DFT results

[GGA-PBEsol] RhZr4Si in I422: resistivity at 300 K of a square wire 8 nm wide = 55.4 μΩ cm
[GGA-PBEsol] Sn5Rh3Y2 in Cmc21: resistivity at 300 K of a square wire 8 nm wide = 24.5 μΩ cm
[GGA-PBEsol] LaYAl4 in F-43m: resistivity at 300 K of a square wire 8 nm wide = 86.1 μΩ cm
[GGA-PBEsol] RhPd in R-3m: resistivity at 300 K of a square wire 8 nm wide = 14.2 μΩ cm
[GGA-PBEsol] TaHf5C6 in C2/m: resistivity at 300 K of a square wire 8 nm wide = 35.8 μΩ cm
[GGA-PBEsol] ZnLa3N in Pnma: resistivity at 300 K of a square wire 8 nm wide = 188.3 μΩ cm
[GGA-PBEsol] V3B2 in P4/mbm: resistivity at 300 K of a square wire 8 nm wide = 19.0 μΩ cm
[GGA-PBEsol] La3Pd4Ge4 in Immm: resistivity at 300 K of a square wire 8 nm wide = 79.6 μΩ cm
[GGA-PBEsol] Li4Sn in R-3m: resistivity at 300 K of a square wire 8 nm wide = 47.7 μΩ cm
[GGA-PBEsol] Nb3Ge2 in P4/mbm: resistivity at 300 K of a square wire 8 nm wide = 58.9 μΩ cm
[GGA-PBEsol] TiNb2C3 in P-3m1: resistivity at 300 K of a square wire 8 nm wide = 29.6 μΩ cm
[GGA-PBEsol] SnRhY in P-62m: resistivity at 300 K of a square wire 8 nm wide = 52.6 μΩ cm